According to PBE0-D3(BJ), the gas-phase reaction Ti(OMe)3(OEt) → Ti(OMe)3 + OEt has an initial-state Ti-O bond length for the ligand that is lost of 1.785 Å, a total Wiberg-Mayer bond order to the leaving ligand of 0.99, a relaxed stretching force constant of the bond being broken of 370 N/m, a Q_Bader(L), L = leaving ligand, reactant geometry of -0.57 e and an electronic dissociation energy to unrelaxed fragments of 460 kJ mol⁻¹.
According to PBE0-D3(BJ), the gas-phase reaction TiMe(OMe)3 → TiMe(OMe)2 + OMe has an initial-state Ti-O bond length for the ligand that is lost of 1.779 Å, a total Wiberg-Mayer bond order to the leaving ligand of 1.00, a relaxed stretching force constant of the bond being broken of 372 N/m, a Q_Bader(L), L = leaving ligand, reactant geometry of -0.58 e and an electronic dissociation energy to unrelaxed fragments of 463 kJ mol⁻¹.